{"compound": "clean Ru(0001)", "system": "HfI4 adsorbed on a full inhibitor layer of butanethiol (bound by BuSH → C4H9S* + ½ H2; 5.7 per nm²), 1.57 nm² supercell", "method": "r2SCAN+rVV10", "remark": "not checked against measurements", "molecular adsorption energy (negative if bound) [eV]": -0.46}
{"compound": "amorphous SiO2 with 4.1 OH per nm²", "system": "tris(cyclopentadienyl)lanthanum adsorbed, 1.45 nm² cell", "method": "ωB97M-V//r2SCAN+rVV10", "remark": "not checked against measurements; one patch of a glass that a learned potential made; the slab has a lower form", "molecular adsorption energy (negative if bound) [eV]": -1.59}
{"compound": "a-Si3N4 slab terminated by NH2 (4.3 nm⁻²) and NH (4.3 nm⁻²)", "system": "(diethylamino)trimethylsilane adsorbed, 1.16 nm² supercell", "method": "HSE06-D3(BJ)//r2SCAN+rVV10", "remark": "not checked against measurements; one patch of a glass that a learned potential made; the slab has a lower form", "molecular adsorption energy (negative if bound) [eV]": -0.87}
{"compound": "clean W(110)", "system": "WOCl4 adsorbed on a full inhibitor layer of butanethiol (bound by BuSH → C4H9* + S* + ½ H2; 2.7 per nm²), 1.48 nm² supercell", "method": "optB88-vdW//r2SCAN+rVV10", "remark": "not checked against measurements; the adsorbed precursor is ionized, so this holds only at about one per cell", "molecular adsorption energy (negative if bound) [eV]": -1.60}
{"compound": "amorphous HfO2 film surface with an areal OH density of 6.7/nm²", "system": "H2O adsorbed on a full inhibitor layer of chlorotrimethylsilane (bound by SiMe3Cl + H* → SiC3H9* + HCl; 2.5 per nm²), 1.19 nm² supercell", "method": "ωB97M-V//r2SCAN+rVV10", "remark": "r2SCAN+rVV10 missed its lab check on layers' densities and losses; one patch of a glass that a learned potential made", "molecular adsorption energy (negative if bound) [eV]": -1.02}
{"compound": "clean TiN(100) surface", "system": "(1-ethyl-1,4-cyclohexadiene)(ethylbenzene)ruthenium adsorbed on a full inhibitor layer of 3-hexyne (bound by hexyne → C6H9* + ½ H2; 2.8 per nm²), 1.78 nm² supercell", "method": "rev-vdW-DF2//r2SCAN+rVV10", "remark": "not checked against measurements", "molecular adsorption energy (negative if bound) [eV]": -0.73}
{"compound": "bare Mo(110)", "system": "MoCl5 adsorbed on a full inhibitor layer of hexafluoroacetylacetone (enol) (bound by Hhfac → C5HO2F6* + ½ H2; 2.6 per nm²), 1.54 nm² cell", "method": "rev-vdW-DF2//r2SCAN+rVV10", "remark": "not checked against measurements; the adsorbed precursor has a lower state, perhaps behind a barrier", "molecular adsorption energy (negative if bound) [eV]": -0.42}
{"compound": "amorphous Al2O3 film surface with an areal OH density of 7.2/nm²", "system": "trichloro(cyclopentadienyl)hafnium adsorbed, 1.11 nm² supercell", "method": "HSE06-D3(BJ)//r2SCAN+rVV10", "remark": "not checked against measurements; includes a surface proton's move; one patch of a glass that a learned potential made; the slab has a lower form", "molecular adsorption energy (negative if bound) [eV]": -2.05}
{"compound": "amorphous Ta2O5 film surface with an areal OH density of 4.7/nm²", "system": "MoO2Cl2 adsorbed on a full inhibitor layer of (dimethylamino)trimethylsilane (bound by SiMe3(NMe2) + H* → SiC3H9* + C2H7N; 3.9 per nm²), less one molecule per cell,, 1.27 nm² supercell", "method": "optB88-vdW//r2SCAN+rVV10", "remark": "not checked against measurements; one patch of a glass that a learned potential made; the slab has a lower form", "molecular adsorption energy (negative if bound) [eV]": -0.82}
{"compound": "clean Cu(111)", "system": "tricarbonyl(trimethylenemethane)ruthenium adsorbed on a full inhibitor layer of acetylacetone (enol) (bound by Hacac → C5H7O2* + ½ H2; 2.7 per nm²), 1.48 nm² supercell", "method": "optB88-vdW//r2SCAN+rVV10", "remark": "not checked against measurements; it binds more strongly between the inhibitors", "molecular adsorption energy (negative if bound) [eV]": -0.50}
{"compound": "bare Si0.5Ge0.5(100) slab whose surface dimers are buckled with p(2×2) periodicity", "system": "BCl3 adsorbed, 1.22 nm² supercell", "method": "r2SCAN+rVV10", "remark": "not checked against measurements; one random arrangement of the alloy", "molecular adsorption energy (negative if bound) [eV]": -0.43}